[r2SCAN+rVV10, averaged at 300 K] CaHgO2 (R-3m): direction-averaged hole mass = 1.53 m0
[r2SCAN, averaged at 300 K] Ruddlesden–Popper Li2SrNb2O7 (#139): direction-averaged hole mass = 2.95 m0
[a calculation of effective masses (r2SCAN on HSE06's structure, without spin-orbit coupling)] monoclinic Ga2Si2O7 (#12): direction-averaged hole mass = 3.47 m0, conduction-band density of states effective mass = 0.40 m0, effective electron mass m_n* in the direction of lowest mass = 0.38 m0, heaviest principal electron mass = 0.46 m0, CB to CB+1 separation ΔE at the CBM k-point = 3.04 eV, valence-band DOS effective mass = 5.79 m0
[r2SCAN, averaged at 300 K] NaLiMnSe2 (P3m1): direction-averaged hole mass = 1.19 m0
[r2SCAN, averaged at 300 K] Cd2SnO4 (Pbam): direction-averaged hole mass = 2.91 m0
[a calculation of effective masses (r2SCAN on HSE06's structure, without spin-orbit coupling)] monoclinic Li5SbO5 (#12): direction-averaged hole mass = 2.07 m0, conduction-band density of states effective mass = 0.56 m0, effective electron mass m_n* in the direction of lowest mass = 0.50 m0, heaviest principal electron mass = 0.71 m0, CB to CB+1 separation ΔE at the CBM k-point = 2.18 eV, valence-band DOS effective mass = 4.64 m0
[r2SCAN+rVV10, averaged at 300 K] Cd2SbI (Pna21): direction-averaged hole mass = 1.02 m0
[r2SCAN+rVV10, averaged at 300 K] trigonal In2HfS5 (#164): direction-averaged hole mass = 2.40 m0
[r2SCAN, averaged at 300 K] monoclinic Cd5Se4I2 (#6): direction-averaged hole mass = 1.99 m0
[r2SCAN, averaged at 300 K] orthorhombic rubidium peroxide (#71): direction-averaged hole mass = 2.99 m0
[r2SCAN+rVV10, averaged at 300 K] triclinic Ge4HBr3·2H2O (#1): direction-averaged hole mass = 0.37 m0
[r2SCAN, averaged at 300 K] Tl12V4As2O21 (P-31m): direction-averaged hole mass = 1.16 m0
[PBE, averaged at 300 K] In6Te2Se7 (P31m): direction-averaged hole mass = 1.70 m0
[r2SCAN, averaged at 300 K] tetragonal Cd2SiS4 (#121): direction-averaged hole mass = 0.94 m0
[r2SCAN, averaged at 300 K] Sr2BiTaO6 (Cmc21): direction-averaged hole mass = 4.80 m0
[r2SCAN, averaged at 300 K] cubic Cs2TlScI6 (#225): direction-averaged hole mass = 1.295 m0
[r2SCAN, averaged at 300 K] NaYI4 (P2/m): direction-averaged hole mass = 1.37 m0
[r2SCAN, averaged at 300 K] monoclinic KSbO2 (#15): direction-averaged hole mass = 2.15 m0
[r2SCAN+rVV10, averaged at 300 K] orthorhombic indium monosulfide (#58): direction-averaged hole mass = 0.45 m0
[r2SCAN+D4, averaged at 300 K] rhombohedral silicon diiodide (#166): direction-averaged hole mass = 1.07 m0
[a calculation of effective masses (r2SCAN on HSE06+D3's structure, without spin-orbit coupling)] monoclinic TaNbO4Br2 (#6): direction-averaged hole mass = 2.07 m0, conduction-band density of states effective mass = 1.54 m0, effective electron mass m_n* in the direction of lowest mass = 0.35 m0, CB to CB+1 separation ΔE at the CBM k-point = 0.52 eV, valence-band DOS effective mass = 4.35 m0, minimum eigenvalue of the hole effective-mass tensor = 0.94 m0
[r2SCAN, averaged at 300 K] monoclinic disilicon dinitride oxide (#15): direction-averaged hole mass = 1.65 m0
[r2SCAN, averaged at 300 K] cubic Tl2Pb2O3 (#199): direction-averaged hole mass = 1.00 m0
[r2SCAN, averaged at 300 K] rhombohedral CaLa2SnO6 (#148): direction-averaged hole mass = 1.48 m0
[PBE, averaged at 300 K] monoclinic thallium antimony sulfide (#15): direction-averaged hole mass = 0.686 m0
[r2SCAN+D4, averaged at 300 K] orthorhombic antimony selenobromide (#62): direction-averaged hole mass = 0.96 m0
[PBE, averaged at 300 K] orthorhombic LiHf2N3 (#71): direction-averaged hole mass = 0.845 m0
[r2SCAN+rVV10, averaged at 300 K] monoclinic rhodium(III) bromide (#12): direction-averaged hole mass = 1.97 m0
[r2SCAN+rVV10, averaged at 300 K] tetragonal Zn7Se5Br4 (#119): direction-averaged hole mass = 0.87 m0
[r2SCAN+rVV10, averaged at 300 K] orthorhombic dicalcium silicide: direction-averaged hole mass = 0.54 m0
[r2SCAN+rVV10, averaged at 300 K] orthorhombic LaSeCl (#62): direction-averaged hole mass = 0.95 m0
[a calculation of effective masses (r2SCAN on HSE06+D3's structure, without spin-orbit coupling)] orthorhombic RbSrSb (#62): direction-averaged hole mass = 3.90 m0, conduction-band density of states effective mass = 0.28 m0, effective electron mass m_n* in the direction of lowest mass = 0.28 m0, heaviest principal electron mass = 0.35 m0, CB to CB+1 separation ΔE at the CBM k-point = 0.10 eV, valence-band DOS effective mass = 5.04 m0